Calculations on rock-salt zinc sulfide (space group Fm-3m, #225) with PBE+D3 yield a density of states within about 0.2 eV of the Fermi energy of 0.110 states/eV per atom and a relative energy E_rel vs. the P63mc (form 1) polymorph of 280.9 meV/atom.